Simulation summary

Crystal	System	Theory	Remark	ΔH(298 K) of reaction [eV]
reaction 1/2 [Cu(iPr-amd)]2(g) + 3 AlH3(N(CH3)3)(g) → CuAl2(s) + AlH2(iPr-amd)(g) + 3 N(CH3)3(g) + 7/2 H2(g)	iPr-amd: N,N'-diisopropylacetamidinate	ωB97M(2) with measured sublimation enthalpies and rev-vdW-DF2's formation energy of the solid	the same calculation in ωB97M-V missed its lab check	-0.86